DFT results

chalcopyrite MgSiP2 (space group I-42d) by r2SCAN => magnetic moment 0.00 μB per atom
rhombohedral SnCdBi2O6 (space group R3) by HSE06 => magnetic moment 0.00 μB per atom
cubic Al2CoLi (space group Fm-3m) by r2SCAN => magnetic moment 0.00 μB per atom
CuTe (space group P63/mmc) by r2SCAN+rVV10 => magnetic moment 0.00 μB per atom
ZrGeTe3Se (space group P21/m) by r2SCAN => magnetic moment 0.00 μB per atom
monoclinic WSeBr4 (space group Cc) by r2SCAN+rVV10 => magnetic moment 0.00 μB per atom
orthorhombic Ti2CaSrO6 (space group Pmn21) by r2SCAN+rVV10 => magnetic moment 0.00 μB per atom
monoclinic GaN2H6Cl3 (space group C2/m) by r2SCAN+D4 => magnetic moment 0.00 μB per atom
trigonal HfNa2F6 (space group P-31m) by PBE0 => magnetic moment 0.00 μB per atom
orthorhombic SnHgS3 (space group C2221) by r2SCAN+rVV10 => magnetic moment 0.00 μB per atom
tetragonal AgCs2Br4 (space group I4/mmm) by r2SCAN+rVV10 => magnetic moment 0.00 μB per atom
orthorhombic Se2Cl2 (space group Aea2) by r2SCAN+D4 => magnetic moment 0.00 μB per atom
Li2PdAg2 (space group R-3m) by r2SCAN => magnetic moment 0.00 μB per atom
YHI2 (space group P63/mmc) by r2SCAN+D4 => magnetic moment 0.00 μB per atom
monoclinic GeAs2Te2 (space group P21/m) by r2SCAN => magnetic moment 0.00 μB per atom
monoclinic NbTaS6 (space group Pm) by rev-vdW-DF2 => magnetic moment 0.00 μB per atom
monoclinic CrNiI5 (space group Cm) by r2SCAN+rVV10 => magnetic moment 0.00 μB per atom
BaB2Se4 (space group Cccm) by r2SCAN+rVV10 => magnetic moment 0.00 μB per atom
monoclinic Mo2RbSbO8 (space group Cc) by r2SCAN+rVV10 => magnetic moment 0.00 μB per atom
orthorhombic TeBr2F2 (space group Fmm2) by r2SCAN => magnetic moment 0.00 μB per atom
rhombohedral Ta2TlTe4 (space group R-3m) by r2SCAN+rVV10 (remark: the magnetic order is undecided) => magnetic moment 0.00 μB per atom
tetragonal GePoO4 (space group I41/a) by r2SCAN => magnetic moment 0.00 μB per atom
Th2SbP (space group R-3m) by r2SCAN => magnetic moment 0.00 μB per atom
TlYSe2 (space group R-3m) by r2SCAN+rVV10 => magnetic moment 0.00 μB per atom